- LaPd6Bi (space group P4/mmm), Ni substituting for Pd (next to 4 La and 8 Pd), 1 in 24: HSE06 hybrid DFT substitution energy 1.3 eV
- MgY$_{4}$Ga$_{3}$ (space group P4/mmm), Cd replacing Mg, substitution level 1/4: r2SCAN meta-GGA substitution energy -0.6 eV